First-principles data

We ran Boltzmann equation in the hybrid HSE06 on Y6WO12 [R-3, no. 148] and found that its fractional contribution of the wave-like channel to κph at T = 300 K (BTE, HSE06 force constants) is 13.54 %, its κL,max/κL,min at 300 K (HSE06, BTE) is 1.31, its LTC in the most thermally resistive direction at 300 K from the phonon Boltzmann equation at the HSE06 level is 3.69 W/(m·K), its mean phonon Γ/ω (HSE06, 300 K) is 2.6 % and its average lattice thermal conductivity at 300 K from the Boltzmann transport equation (HSE06) is 4.08 W/(m·K).

We ran r2SCAN+rVV10 on PbAu2F8 [P-1, no. 2] and found that its ρ_calc is 8.16 g/cm^3, its energy relative to the most stable decomposition products is 122 meV/atom and its atomisation energy per atom is 3.12 eV/atom.

When Tm2CdPb3 [Cmmm, no. 65] is calculated with r2SCAN, with independent particles, the extinction coefficient k of the film at 248 nm is 2.51 and the film refractive index at 248 nm is 1.47.

We ran r2SCAN with independent particles and HSE06's gap, where absorption reaches 1 per μm on Zn2PN3 [Cmc21, no. 36] (remark: by direct transitions alone, 0.90 eV above the indirect gap) and found that its photon energy at which the absorption coefficient reaches 1 μm⁻¹ is 5.05 eV.

When the CuNi3O6 (11-2) surface [P-1, no. 2] is calculated with r2SCAN, the surface energy σ is 1.08 J/m².

We ran r2SCAN on ZrTi3N4 [R-3m] and found that its net magnetic moment μ is 0.00 μ_B/atom.

When Y6Al3O [Cmc21, no. 36] is calculated with Meep, on r2SCAN, the extinction ratio of the wire-grid polariser at a wavelength of 365 nm is 19.4 dB and the WGP transmittance at 365 nm is 63 %.

When diplatinum silicide [I4/mmm, no. 139] is calculated with r2SCAN, the current spin polarisation (positive for majority spin) is 0.00 %, the minimum plasma energy ħω_p over all directions is 6.20 eV, the intraband plasma frequency maximised over crystal directions is 9.18 eV, the resistivity–mean free path product is 11.0 10⁻¹⁶ Ω m², the resistivity × electron MFP, best axis is 6.4 10⁻¹⁶ Ω m² and the highest ρλ among the transport axes is 16.9 10⁻¹⁶ Ω m².

We ran strained cells' stresses (r2SCAN+rVV10) on TeSe [P1] and found that its longitudinal elastic stiffness given to AMSET is 41 GPa.

We ran r2SCAN on CuAlGeS4 [I-4, no. 82] and found that its ρ_calc is 3.39 g/cm^3, its energy relative to the most stable decomposition products is 0 meV/atom and its atomisation energy per atom is 4.04 eV/atom. In the lab, CuAlGeS4 (tetragonal) shows a density of 3.35 g/cm³ (directly measured density).

We ran r2SCAN+rVV10 on the SnH6S2Cl6 (0001) surface [P321, no. 150] and found that its surface energy σ is 0.10 J/m².

We ran optB86b-vdW on tin sesquioxide [P21/c, no. 14] and found that its net magnetic moment μ is 0.00 μ_B/atom.